DFT results

## LuYLa2O6 in R3, #146
MACE-MPA-0 (machine-learned potential) results
S-wave velocity of the polycrystalline material: 2.726 km s⁻¹
Debye temperature from elastic constants: 361.1 K

## Mn2GeI6 in P-31m
rVV10 results
remark: not the ground state; without LO-TO splitting
ω_max(Γ): 166 1/cm

## Zn5NiTi2 in I4/mmm, #139, neutral Ti on the Zn site (TiZn) (next to 4 Ni and 8 Zn), 32-atom cell, from the pure elements
DFT-LDA results
remark: doubtful: it includes the strain energy of another functional's geometry
formation enthalpy: -0.12 eV

## GaS in C2/m, #12, free-standing 2D crystal, 3 layers
rVV10 results
remark: doubtful
hole conductivity effective mass (directional harmonic mean): 4.150 m_e

## Mg2CaP2O8(10-11) surface in P-3, #147, 11.5 Å film
AM05 results
remark: doubtful: it includes the strain energy of another functional's geometry
γ_surf: 0.57 J/m²

## Al2CuRh2FeTi2 in P-4m2, #115, neutral Ti on the Fe site (TiFe), 32-atom cell
r2SCAN meta-GGA results
remark: doubtful
average nearest-neighbor outward relaxation at the defect site: 0.064 angstrom
largest host-atom relaxation distance: 0.073 angstrom

## Na2TiTeO6 in R3
HSE06 hybrid DFT results
ΔHf: -2.05 eV per atom

## Ga3AlSe4 in P3m1, Bi substituting for Se (site 5 of 8), 1 in 24
rVV10 results
substitutional energy: 2.08 eV

## Ag2YSi2 in I4/mmm, #139
r2SCAN meta-GGA results
electronic DOS in a window of about ±0.4 eV centered on the Fermi energy: 0.218 states/eV per atom

## InPd2RuMg3Ge2 in Amm2, #38
DFT (PBEsol) results
volume: 16.6 Å³/atom

## In15CdSe16 in P3m1, #156
r2SCAN+D4 results
remark: doubtful: the moment doesn't fit the electron count, so bands are partly filled on this k-mesh
maximum atom-resolved spin moment: 0.040 Bohr magnetons

## PbGe2Br6, neutral vacant Br site (VBr) (next to 3 Ge) in a sheet, 27-atom cell
DFT-LDA results
remark: doubtful
total spin moment ms of the cell: 0.500 Bohr magnetons
maximum atom-resolved spin moment: 0.233 Bohr magnetons

## Ga4FeSr in Pmma, #51, Ge incorporated on the Ga sublattice (GeGa) (4-fold site), 1 in 16
r2SCAN meta-GGA results
remark: doubtful: a label or description may not fit the structure that was computed
substitutional energy: 0.26 eV

## CuAg(101) surface in P4/nmm, #129, 8.3 Å film
r2SCAN+D3(BJ) results
E_vac − EF: 4.29 eV

## HfAgCuIn in F-43m, (110) surface, 11.5 Å film
r2SCAN+SOC results
remark: doubtful
electronic DOS in a window of about ±0.2 eV centered on the Fermi energy: 0.473 states/eV per atom

## Mn2Pt3Ni3La4Si8 in C2, #5
DFT (PBEsol) results
magnetic moment: 0.24 μB per atom